Computed values

When Tl3VS4 in P-43m (no spin) is calculated with r2SCAN, the mass density is 3.11 g/cm^3 and the cohesive energy of the solid is 3.50 eV/atom. As measured, Tl3VS4 (cubic, I-43m) has a density of 6.24 g/cm³.
When the rubidium potassium iron selenide RbKFe2Se4 in C2 is calculated with r2SCAN, the mass density is 3.92 g/cm^3, the energy relative to the most stable decomposition products is 2 meV atom⁻¹ and the cohesive energy of the solid is 3.57 eV/atom.
When the sodium palladium phosphide Na2PdP2 in Pbca is calculated with r2SCAN+rVV10, the mass density is 3.99 g/cm^3, the energy relative to the most stable decomposition products is 25 meV atom⁻¹ and the cohesive energy of the solid is 3.32 eV/atom.
When K2NiF4-type Sr2CoO4 is calculated with r2SCAN, the mass density is 5.61 g/cm^3, the cohesive energy of the solid is 5.10 eV/atom and the density of states at the Fermi level is 0.36 per eV per atom.
We ran PBE on the terbium vanadium boride Tb3V2B10 in P6/mmm and found that its mass density is 7.44 g/cm^3, its energy relative to the most stable decomposition products is 54 meV atom⁻¹ and its density of states at the Fermi level is 0.20 per eV per atom.
We ran LDA on Tl2SnTe2 in Cm and found that its mass density is 8.56 g/cm^3.
When Ca2BrCl3 in P2_1/m is calculated with r2SCAN+rVV10, the mass density is 3.16 g/cm^3 and the cohesive energy of the solid is 4.29 eV/atom.
We ran r2SCAN on the potassium copper manganese fluoride KCuMnF6 in Pccm and found that its mass density is 3.64 g/cm^3, its energy relative to the most stable decomposition products is 34 meV atom⁻¹ and its cohesive energy of the solid is 4.05 eV/atom.
We ran PBE on intermetallic MoCr in Pm-3m and found that its mass density is 8.95 g/cm^3, its cohesive energy of the solid is 5.15 eV/atom and its density of states at the Fermi level is 0.66 per eV per atom.
We ran r2SCAN+rVV10 on CsMg4Sb2P in P4/mmm and found that its mass density is 3.61 g/cm^3, its energy relative to the most stable decomposition products is 50 meV atom⁻¹ and its cohesive energy of the solid is 2.82 eV/atom.
We ran r2SCAN on Sr2CoSi2O7 in P-421m and found that its mass density is 4.02 g/cm^3, its energy relative to the most stable decomposition products is 7 meV atom⁻¹ and its cohesive energy of the solid is 6.05 eV/atom.
We ran r2SCAN on β-Ta2H in C222 and found that its mass density is 15.58 g/cm^3, its cohesive energy of the solid is 6.27 eV/atom and its density of states at the Fermi level is 0.48 per eV per atom.
When the cesium copper telluride CsCuTe in P6_3/mmc is calculated with r2SCAN, the mass density is 5.33 g/cm^3 and the cohesive energy of the solid is 2.98 eV/atom.
We ran PBE on the rubidium manganese telluride Rb2Mn5Te6 in F222 and found that its mass density is 4.50 g/cm^3, its energy relative to the most stable decomposition products is -21 meV atom⁻¹ and its cohesive energy of the solid is 3.20 eV/atom.
When the ytterbium manganese silicide YbMn2Si2 in I4/mmm is calculated with r2SCAN, the mass density is 6.74 g/cm^3, the energy relative to the most stable decomposition products is -65 meV atom⁻¹, the cohesive energy of the solid is 4.14 eV/atom and the density of states at the Fermi level is 0.56 per eV per atom.
We ran r2SCAN on LaCoC2H in Amm2 and found that its mass density is 6.65 g/cm^3, its energy relative to the most stable decomposition products is 50 meV atom⁻¹, its cohesive energy of the solid is 5.54 eV/atom and its density of states at the Fermi level is 0.14 per eV per atom.
We ran r2SCAN+rVV10 on the barium mercury selenide BaHgSe2 in Pnma and found that its mass density is 6.60 g/cm^3 and its cohesive energy of the solid is 3.43 eV/atom.
When the sodium beryllium phosphide NaBeP in P4/nmm is calculated with PBE, the mass density is 2.19 g/cm^3, the energy relative to the most stable decomposition products is 15 meV atom⁻¹ and the cohesive energy of the solid is 3.23 eV/atom.
We ran r2SCAN on intermetallic TiTaCo6 in Amm2 and found that its mass density is 10.09 g/cm^3, its cohesive energy of the solid is 5.22 eV/atom and its density of states at the Fermi level is 0.505 per eV per atom.
When intermetallic Y2Fe6Be11 in R-3m (without spin polarization) is calculated with r2SCAN, the mass density is 4.98 g/cm^3, the cohesive energy of the solid is 4.01 eV/atom and the density of states at the Fermi level is 0.85 per eV per atom.
We ran r2SCAN on intermetallic MnCoRhGa in F-43m and found that its mass density is 9.25 g/cm^3, its cohesive energy of the solid is 4.50 eV/atom and its density of states at the Fermi level is 0.26 per eV per atom.
We ran r2SCAN on intermetallic Th3NbInSn4 in Cmcm and found that its mass density is 9.51 g/cm^3, its cohesive energy of the solid is 4.92 eV/atom and its density of states at the Fermi level is 0.542 per eV per atom.
When NaSr4B3N6 in Im-3m is calculated with r2SCAN, the mass density is 3.80 g/cm^3, the energy relative to the most stable decomposition products is -66 meV atom⁻¹ and the cohesive energy of the solid is 5.22 eV/atom. When it is measured, the density is 3.754 g/cm³ (cubic, calculated from X-ray cell).
We ran r2SCAN on MgBe(SO4)2 in C2 and found that its mass density is 2.30 g/cm^3, its energy relative to the most stable decomposition products is 41 meV atom⁻¹ and its cohesive energy of the solid is 4.86 eV/atom.
We ran r2SCAN+rVV10 on the lithium magnesium indium telluride LiMg2InTe4 in Cmc2_1 and found that its mass density is 4.28 g/cm^3 and its cohesive energy of the solid is 3.12 eV/atom.
When the thallium gold telluride TlAuTe4 in P2/c is calculated with r2SCAN+rVV10, the mass density is 7.42 g/cm^3, the energy relative to the most stable decomposition products is 64 meV atom⁻¹, the cohesive energy of the solid is 2.76 eV/atom and the density of states at the Fermi level is 0.04 per eV per atom.
We ran r2SCAN+rVV10 on the ytterbium lutetium telluride YbLu2Te4 in Cm and found that its mass density is 7.67 g/cm^3, its cohesive energy of the solid is 4.66 eV/atom and its density of states at the Fermi level is 0.447 per eV per atom.
We ran r2SCAN on the cobalt gallium germanide Co2GaGe2 in P3m1 and found that its mass density is 8.28 g/cm^3, its cohesive energy of the solid is 4.09 eV/atom and its density of states at the Fermi level is 0.348 per eV per atom.
When Ce2ThO5 in R-3m is calculated with r2SCAN, the mass density is 8.01 g/cm^3, the energy relative to the most stable decomposition products is 23 meV atom⁻¹ and the cohesive energy of the solid is 7.35 eV/atom.
When the cesium strontium indium telluride CsSrInTe3 in Cmcm is calculated with PBE, the mass density is 4.48 g/cm^3, the energy relative to the most stable decomposition products is 23 meV atom⁻¹ and the cohesive energy of the solid is 3.04 eV/atom.
When SnBr2 in Pnma is calculated with r2SCAN+rVV10, the mass density is 5.00 g/cm^3, the energy relative to the most stable decomposition products is 7 meV atom⁻¹ and the cohesive energy of the solid is 2.97 eV/atom. In experiments on it, the density is 4.923 g/cm³ and the cohesive energy is 2.71 eV per atom (heats of formation).
When intermetallic Ho3Al2 in P4_2/mnm is calculated with r2SCAN, the mass density is 7.23 g/cm^3, the energy relative to the most stable decomposition products is 19 meV atom⁻¹ and the density of states at the Fermi level is 0.73 per eV per atom. When Ho3Al2 (phase not stated) is measured, the density is 7.232 g/cm³ (X-ray density).